Simulation summary

When MoOCl₄ on clean monoclinic ZrO₂(-111) (coverage 0.75 per nm², intact) is calculated with RPA+rSE@PBEsol//r²SCAN+rVV10 (remark: not checked against measurements; partly dissociated, with a bond stretched by over 18%), the E_slab+ads − E_slab − E_ads,free is -3.05 eV.
When Co replacing Si in 3C-SiC (F-43m) (3C polytype, charge -2, spin 3/2, about Td symmetry, nucleus: C with 4 Si at 1.88 to 1.89 Å, 5.66 Å from the atom with the most spin, mean of 4 alike) is calculated with r²SCAN on HSE06 geometries (remark: in a test radical the isotropic part was over 25% off the all-electron value), the A_iso(¹³C) is 0.97 MHz and the b(¹³C) (where A∥ = a + 2b) is 0.08 MHz.